crystal	space group	system	theory	remark	result
orthorhombic NaGaSiO4	#24	pressurized to 3 GPa	DFT (PBEsol)	-	hole mass (harmonic mean over directions) 3.324 m_e
orthorhombic Mg2GeZnO4	#38	-	DFT (PBE)	-	formation energy -1.80 eV/atom
orthorhombic RuCuAl	#69	uniaxial strain ε = +0.8% along [001]	DFT (PBEsol)	-	density of states within about 0.2 eV of the Fermi level 0.611 states/eV per atom; energy relative to the unstrained cell 0.433 meV/atom; uniaxial stress, positive in tension 1.125 GPa
orthorhombic Hf3Zr2CN4	#71	+3.6% equibiaxial strain in (001), other strain components zero	DFT (PBEsol)	-	mean distance to the nearest neighbour 2.305 Å; shortest distance from Zr to its first shell of neighbours 2.325 Å; longest distance from Zr to its first shell of neighbours 2.350 Å
monoclinic YAl5N6	#10	-	PET-OMAD-S (machine-learned potential)	-	volume 9.4 Å³/atom
CaAl2Si2	P-3m1	+2% biaxial strain in the (0001) plane	SevenNet-0 (machine-learned potential)	-	energy relative to the unstrained cell 3.691 meV/atom; mean in-plane stress, positive in tension 1.377 GPa
Ge5SiN8	R-3m	-0.8% biaxial strain in the (0001) plane	DFT (PBEsol)	-	strain normal to the (0001) plane 0.241 %
trigonal InGaN2	#156	-	MACE-MPA-0 (machine-learned potential)	without LO-TO splitting	highest zone-center phonon frequency 634 cm-1